TiZrSe2S2 (P2/m), 2/2 superlattice by r²SCAN+D3(BJ) → ΔE_f -1.6 eV per atom
Ti2ZnCdMg4 (P4/mmm), 2 + 2 superlattice by PBEsol → ΔE_f 0.0 eV per atom
SnGaIr2 (P-6m2) by PET-OMat-S (machine-learned potential) → ΔE_f -0.2 eV per atom
LaYIr2As2 (Imm2), 1 + 1 superlattice by PBEsol → ΔE_f -1.0 eV per atom
ordered Mo1.5W1.5Ge (R32), 1/1 superlattice by r²SCAN-L (remark: doubtful: it includes the strain energy of another functional's geometry) → ΔE_f 0.0 eV per atom
ZrRb2I3Br3 (R3m), 1/1 superlattice by r²SCAN → ΔE_f -1.8 eV per atom
IrPdTi2SiGe (P2_1), 2/2 superlattice by HSE06 → ΔE_f -0.9 eV per atom
SnCa6GeO2 (P4/mmm), 1/1 superlattice by r²SCAN+rVV10 (remark: doubtful: it includes the strain energy of another functional's geometry) → ΔE_f -1.8 eV per atom
InAlK2Sb2 (Cm), 3/3 superlattice by SG4 (remark: doubtful: it includes the strain energy of another functional's geometry) → ΔE_f -0.2 eV per atom
CdSiAsP (I212121), 1 + 1 superlattice by SevenNet-l3i5+D3(BJ) (machine-learned potential) → ΔE_f -0.1 eV per atom
HfSiC2 (Pmc2_1) by WC (remark: doubtful: it includes the strain energy of another functional's geometry) → ΔE_f -0.2 eV per atom
Co3Fe3Pd2Pt2 (Pmm2), 1/1 superlattice by PBEsol → ΔE_f 0.0 eV per atom
ordered Cr5Sn0.5Ge0.5 (Cmmm), 1/1 superlattice by PBEsol → ΔE_f 0.1 eV per atom
ReGaSi (P4/nmm) by PBEsol → ΔE_f -0.4 eV per atom
ZrPtSSe3 (Cm) by RPA@r²SCAN → ΔE_f -1.0 eV per atom
Sc3BiSbTe (P2/m), 1 + 1 superlattice by LDA (remark: doubtful: it includes the strain energy of another functional's geometry) → ΔE_f -1.0 eV per atom